DFT results

KSmP$_4$O$_{12}$ (110) (C2/c) (top layer O, then Sm, from the bulk band edges) was studied in r²SCAN (remark: 4f levels left out), where its ionization potential equals 7.56 eV. Within HSE06, Zn$_2$Si$_2$AsP$_3$ (100) (C2) (top layer half a layer of P, then ZnSi, from the bulk band edges) is found to have an ionization potential of 6.07 eV.